Simulation summary

DFT (PBEsol) run on cubic InPdRhY (110) (F4̄3m), 9.4 Å slab finished: density of states within about 0.2 eV of the Fermi level = 0.537 states/eV per atom
hybrid DFT (HSE06) run on orthorhombic BiGaIr₂Nb₂ (Fdd2), Co dopant on an Ir site, 1 of 8 replaced finished: calculated widest gap near the Fermi level = 1.077 eV, calculated gap between filled and empty levels = 1.077 eV
rVV10 run on trigonal Nb₂Se₂Te₄W (P3m1), neutral W antisite on the Te site (site 3 of 4), calculated in a cell of 36 atoms finished: density of states within about 0.4 eV of the Fermi level = 0.525 states/eV per atom
SevenNet-l3i5 (machine-learned potential) run on tetragonal AgBr₅ClCs₂Cu (I4mm) finished: formation energy = -1.05 eV per atom
DFT-LDA run on LiNbO2 (R3m), Ta substituting for Nb, 1 in 13 (remark: doubtful: it includes the strain energy of another functional's geometry) finished: substitution energy = 0.13 eV
DFT (PBEsol) run on rhombohedral BiO₁₂Sc₆ (R3̄) finished: elastic constant C33 = 267.0 GPa, elastic constant C44 = 61.99 GPa, Poisson's ratio (Hill average) = 0.331, longitudinal speed of sound in a polycrystal = 6.851 km/s, transverse speed of sound in a polycrystal = 3.445 km/s, elastic Debye temperature = 507.5 K
hybrid DFT (HSE06) run on rhombohedral As₈IrPd₃ (0001) (R3̄), 10.4 Å slab finished: work function = 4.88 eV
DFT (PBEsol) run on rhombohedral AlCa₂Rh (R3m) finished: formation energy = -0.43 eV per atom
DFT-LDA run on KIBr6 (P-1) finished: calculated widest gap near the Fermi level = 1.682 eV, calculated gap between filled and empty levels = 1.682 eV
DFT-LDA run on TeAsCl (P3m1), sheet, 1 layer (remark: doubtful) finished: electron affinity = 3.81 eV
HSE12 run on trigonal C₇Mo₃Nb₂W₂ (P3m1) finished: density of states within about 0.4 eV of the Fermi level = 0.245 states/eV per atom
DFT (r2SCAN) run on monoclinic Hf₇Ni₉Ti₂ (Cm) finished: volume = 15.3 Å³ per atom